DFT results

When amorphous Te51Ge29As14Sb6 is calculated with r2SCAN with HSE06's shift (remark: a learned potential made the glass), the n (λ = 1550 nm) is 4.483.
We ran r2SCAN+rVV10 on amorphous In57Zn29Al14 oxide (remark: a learned potential made the glass) and found that its volumetric mass density is 6.16 g/cm^3.
We ran r2SCAN+rVV10 on amorphous Se47Sb31Ge22 (remark: a learned potential made the glass) and found that its clamped-ion relative permittivity is 12.1 and its static dielectric constant is 23.1.
When amorphous Se46As24Ge19Sb11 is calculated with r2SCAN with HSE06's shift (remark: a learned potential made the glass; this method failed a lab check: Tauc gap, between like materials), the theoretical Eg (Tauc) is 1.197 eV.